Simulation summary

SnGeSi4 [Pm], B substituting for Si (site 4 of 8), 1 in 16 / SevenNet-l3i5 (machine-learned potential) / substitution energy 1.02 eV